First-principles data

Within r2SCAN meta-GGA, Li5OCl3 in P4/nmm (no spin) is found to have a formation energy of -2.03 eV per atom.